Computed values

formula, space group, system, theory, remark, surface energy [J m⁻²]
YAgSn, P63mc, "(10-10) surface, 8.1 Å film", WC, doubtful: it includes the strain energy of another functional's geometry, 1.49